r²SCAN+rVV10 run on Li3LaTe3 (R-3) finished: volume = 29.4 Å³ per atom
r²SCAN + spin-orbit coupling run on IrP3O9 (Cc) finished: valence spin splitting = 11 meV, valence spin splitting coefficient α = 0.07 eV Å, conduction spin splitting = 0.00 meV
r2SCAN run on Ba2PdCuAl4 (Amm2) finished: elastic constant (C44) = 22.0 GPa, elastic constant (C55) = 21.6 GPa, elastic constant (C66) = 51.0 GPa
r2SCAN run on Ti3Pt4Zn2 (C2/m) finished: volume = 15.6 Å³ per atom
r²SCAN+rVV10 run on La4PtTe2S (P2/m) finished: theoretical band gap with spin-orbit coupling = 0.00 eV
r2SCAN run on LaRhF6 (Fm-3m) finished: mean Bader charge (La) = 2.41 e, mean Bader charge (Rh) = 1.75 e, mean Bader charge (F) = -0.69 e
r²SCAN+rVV10 run on C22H18CuN2O18Yb2 (P-1) finished: net magnetic moment = 0.02 μB per atom
r2SCAN run on Cr3RuIr4 (Pmma), 99Ru Mössbauer spectrum finished: isomer shift against Ru metal (Ru) = -0.03 mm/s, quadrupole coupling (Ru) = -0.26 mm/s, field gradient Vzz (Ru) = -3.30 ×10²¹ V/m², field gradient's asymmetry (Ru) = 0.15
r2SCAN run on Ba3Au3O (C2/m) finished: plasma frequency = 2.00 eV, rms Fermi velocity = 2.70 ×10⁵ m/s, resistivity times mean free path = 35.3 ×10⁻¹⁶ Ω m², lowest plasma frequency = 1.55 eV, highest plasma frequency = 2.56 eV, resistivity times mean free path along best axis = 22.9 ×10⁻¹⁶ Ω m²
r²SCAN+rVV10 run on C5H8BrCuF2NO2 (P21/m) finished: elastic constant (C11) = 66.6 GPa, elastic constant (C12) = 16.4 GPa, elastic constant (C13) = 18.8 GPa, elastic constant (C22) = 31.5 GPa, elastic constant (C23) = 7.6 GPa, elastic constant (C33) = 62.5 GPa
r2SCAN run on Fe(N2H4)(PO4) (Pccn) finished: mean Bader basin volume (Fe) = 7.9 Å³, mean Bader basin volume (P) = 2.8 Å³, mean Bader basin volume (O) = 15.0 Å³, mean Bader basin volume (N) = 11.6 Å³, mean Bader basin volume (H) = 2.9 Å³
r2SCAN run on Ca4PdGe3 (Pmm2) finished: nearest neighbours (Pd–Ge) = 2.47 Å, nearest neighbours (Ge–Ge) = 2.60 Å, nearest neighbours (Ca–Ge) = 3.07 Å
r2SCAN run on CrP2O8 (C2/c) finished: elastic constant (C44) = 23.8 GPa, elastic constant (C55) = 42.0 GPa, elastic constant (C66) = 42.4 GPa, elastic constant (C15) = 17.3 GPa, elastic constant (C25) = -23.8 GPa, elastic constant (C35) = 37.0 GPa
r2SCAN run on monoclinic LaTaO4 finished: mean electron effective mass = 1.20 electron masses
r2SCAN run on Sr3Pt4In2 (C2/m) finished: resistivity times mean free path along worst axis = 47.0 ×10⁻¹⁶ Ω m²
r²SCAN+rVV10 run on Li2Ba2SbP (P-6m2) finished: hole mass (in the ab plane) = 0.38 m_e, hole mass (along c) = 0.90 m_e